Computed values

m-zirconia, Ni_Zr, charge -2, spin 1, about C1 symmetry, nucleus: Zr with 7 O at 1.97 to 2.33 Å, 3.8 Å from the atom with the most spin / r²SCAN on HSE06 geometries (remark: not checked against measurements) / quadrupolar coupling constant of ⁹¹Zr: -22.0 MHz